{"compound": "Ti2Si", "space_group": "P4/nmm", "method": "PBEsol", "ρ_ab (phonon-limited, 300 K) [μΩ·cm]": 37.94, "e-ph resistivity at 300 K (I ∥ c) [μΩ·cm]": 60.67, "λ_ep": 0.484, "conduction-electron mean free path at 300 K [nm]": 3.462}
{"compound": "RuPdNi2Si8", "space_group": "P4/mmm, no. 123", "method": "r2SCAN", "ρ_ab (phonon-limited, 300 K) [μΩ·cm]": 15.33, "e-ph resistivity at 300 K (I ∥ c) [μΩ·cm]": 20.96, "λ_ep": 0.316, "conduction-electron mean free path at 300 K [nm]": 12.98}
{"compound": "HfVW", "space_group": "P3m1, no. 156", "system": "constrained to the TiVW lattice", "method": "r2SCAN", "ρ_ab (phonon-limited, 300 K) [μΩ·cm]": 28.88, "e-ph resistivity at 300 K (I ∥ c) [μΩ·cm]": 20.96, "λ_ep": 0.790, "conduction-electron mean free path at 300 K [nm]": 3.563}
{"compound": "Y2SnN", "space_group": "R-3m", "method": "r2SCAN", "ρ_ab (phonon-limited, 300 K) [μΩ·cm]": 24.69, "e-ph resistivity at 300 K (I ∥ c) [μΩ·cm]": 92.11, "λ_ep": 0.346, "conduction-electron mean free path at 300 K [nm]": 7.360}
{"compound": "Ti2TaPd", "space_group": "P4/mmm, no. 123", "method": "r2SCAN", "ρ_ab (phonon-limited, 300 K) [μΩ·cm]": 18.07, "e-ph resistivity at 300 K (I ∥ c) [μΩ·cm]": 41.45, "λ_ep": 0.540, "conduction-electron mean free path at 300 K [nm]": 4.114}
{"compound": "Ca2Sb", "space_group": "P4/nmm, no. 129", "method": "PBEsol", "remark": "doubtful", "ρ_ab (phonon-limited, 300 K) [μΩ·cm]": 124.7, "e-ph resistivity at 300 K (I ∥ c) [μΩ·cm]": 262.1, "λ_ep": 0.660, "conduction-electron mean free path at 300 K [nm]": 2.234}
{"compound": "TiPdAl", "space_group": "P-62m", "method": "r2SCAN", "ρ_ab (phonon-limited, 300 K) [μΩ·cm]": 236.5, "e-ph resistivity at 300 K (I ∥ c) [μΩ·cm]": 34.53, "λ_ep": 0.445, "conduction-electron mean free path at 300 K [nm]": 3.138}
{"compound": "Zr2TiZn", "space_group": "P42/mmc, no. 131", "system": "constrained to the Zr2TiAu lattice", "method": "PBEsol", "ρ_ab (phonon-limited, 300 K) [μΩ·cm]": 44.22, "e-ph resistivity at 300 K (I ∥ c) [μΩ·cm]": 53.06, "λ_ep": 0.481, "conduction-electron mean free path at 300 K [nm]": 4.199}